Q: What does r2SCAN give for W at the Ru(0001)/TiN(001) coincidence interface (substitution at the most compressed Ru site, coverage one solute per 1.01 nm², 16 and 11 surface cells matched, relative rotation 4.3°, TiN strained 3.1% and -0.2%) (remark: not checked against measurements; an idealized interface, with no sites tried inside the TiN)?
A: The energy of the segregated solute minus that of the solute on a substitutional site in bulk Ru is -0.08 eV.

Task: estimate the transition-state theory on rev-vdW-DF2//r²SCAN+rVV10 result for the reaction BuSH → SH* + C4H9* (BuSH = butanethiol) on bare (100) face of copper (1.01 nm² supercell, gas pressure 10 Pa) (remark: this method missed its lab check on sticking probabilities; with estimated vibrations).
Answer: log10 of the rate constant from the adsorbed state in s⁻¹ at 250 °C 4.3

Task: estimate the transition-state theory on optB88-vdW//r²SCAN+rVV10 result for tricarbonyl(1,3-cyclohexadiene)ruthenium adsorbed on a full inhibitor layer of butanethiol (bound by BuSH → C4H9S* + ½ H2; 5.6 per nm²) on bare (100) face of TiN (1.78 nm² supercell, gas pressure 10 Pa) (remark: not checked against measurements; its electronic state is in doubt; the reference layer relaxed to a lower form; with estimated vibrations).
Answer: common logarithm of the fraction of sites occupied by the intact molecule at equilibrium at 250 °C, disregarding reactions -9.8

Q: What does r2SCAN give for an O atom (bonded to 1 In and 3 Zn; 3.54 Å from the defect) at an O vacancy holding one H (charge +1; as H on metal; the missing O was bonded to 4 Zn; nearest metals Zn at 2.0 Å, Zn at 2.1 Å, Zn at 2.2 Å, Zn at 2.6 Å and Zn at 3.6 Å) in a-InZnO (In:Zn = 1:5) (remark: such values missed their lab check; a learned potential made the glass; includes a lasting rearrangement of the glass)?
A: The ¹⁷O quadrupole coupling C_Q (eQV_zz/h) is 3.60 MHz and the asymmetry ηQ of the quadrupole coupling tensor is 0.22.

Task: estimate the ωB97X-D3(BJ) result for gaseous GeI (name: iodogermylidyne radical).
Answer: Hirshfeld charge q(Ge) 0.14 e, Hirshfeld charge q(I) -0.14 e, Hirshfeld spin density on Ge 0.88 and Hirshfeld spin density on I 0.12

Q: What does scalar-relativistic r²SCAN give for the isolated neutral Be–Ni diatomic system (lowest-energy state found, μ > 0 for Ni(δ+) polarity)?
A: The dipole moment at a separation of 0.8 Å is -2.42 D, the dipole moment at a separation of 0.9 Å is -0.99 D, the dipole moment at a separation of 1 Å is -0.17 D, the dipole moment at a separation of 1.1 Å is 0.29 D, the dipole moment at a separation of 1.2 Å is 0.53 D and the dipole moment at a separation of 1.3 Å is 0.67 D.

Q: What does CCSD(T)//ωB97X-D3(BJ) give for the gas-phase dissociative ionization e⁻ + VOF3 → VF3 + O⁺ + 2 e⁻ (remark: not checked against measurements; some of this molecule's thresholds have a large triples correction)?
A: The reaction threshold energy from thermochemistry at 0 K is 19.48 eV.

Task: estimate the r²SCAN+rVV10 result for R-stacked 2L-MoSe₂ halfway along the sliding coordinate connecting the AbA BcB and AbA CaC states (bottom-up stacking notation, uppercase anions, clamped-ion calculation with symmetric dual-gate doping and 300 K carriers) (remark: not checked against measurements).
Answer: electronic free energy relative to AbA BcB stacking at a hole density of 3×10¹³ cm⁻² 16.21 meV per unit cell, electronic free energy relative to AbA BcB stacking at a hole density of 1×10¹³ cm⁻² 15.57 meV per unit cell, electronic free energy relative to AbA BcB stacking at a hole density of 0.3×10¹³ cm⁻² 15.27 meV per unit cell, electronic free energy relative to AbA BcB stacking with no carriers 15.14 meV per unit cell, electronic free energy relative to AbA BcB stacking at an electron density of 0.3×10¹³ cm⁻² 15.15 meV per unit cell and electronic free energy relative to AbA BcB stacking at an electron density of 1×10¹³ cm⁻² 15.17 meV per unit cell

Q: What does ωB97M-V//ωB97X-D3(BJ) give for gaseous TeH(OMe) (name: hydrido(methoxo)tellurium)?
A: The Te 5p AO contribution to the excess-electron MO (optimized anion) is 65 %, the O 2p AO contribution to the excess-electron MO (optimized anion) is 23 %, the portion of the geometry-optimised anion's extra-electron orbital falling outside the shells occupied in the free atoms is 4 % and the root-mean-square radius of the excess electron's orbital at the optimized anion geometry is 2.1 Å.

Q: What does LC-ωPBE-D3(BJ)/SMD//B3LYP-D4 give for HCl-mediated Si–O bond cleavage of Si(OH)₃-OH in water (associative mechanism, 3 additional explicit waters, preformed etchant complex at 1 mol/L) (remark: this method missed its lab check)?
A: The Gibbs free energy barrier at 25 °C (largest rise from the reactants or any preceding minimum) is 76.2 kJ mol⁻¹ and the log₁₀(k_TST/s⁻¹) per bond (25 °C, [preassociated etchant] = 1 M) is -0.6.

Q: What does PBE0-D3(BJ)/SMD//B3LYP-D4 give for the aqueous oxidation of the Si-Ge bond of Si(OSiH3)3-GeH3 (a cluster model of SiGe under its native oxide) by HO2⁻ (3 further explicit waters, etchant at 1 mol/L, multistep oxidation) (remark: this method missed its lab check)?
A: The free energy of the pre-reaction complex with respect to the isolated reactants at 25 °C is 23.6 kJ mol⁻¹, the ΔG(separated reactants → intermediate adduct) at 25 °C is 0.7 kJ mol⁻¹, the ΔG(isolated reactants → TS2) at 25 °C (Ge-O formation, Si-Ge and O-O cleavage and H transfer in TS2) is 26.6 kJ mol⁻¹ and the Gibbs free energy of the product complex relative to the separated reactants at 25 °C is -457.1 kJ mol⁻¹.

Task: estimate the harmonic transition-state theory on optB88-vdW//rev-vdW-DF2 result for SiO* → O* + Si* on Si-terminated tetragonal MoSi₂(112) (remark: the same calculation in rev-vdW-DF2 missed its lab check on barriers).
Answer: log10 of the backward rate constant in site⁻¹ s⁻¹ at 300 °C and unit coverages 6.6 and reactive sticking coefficient at 300 °C (log10) 0.0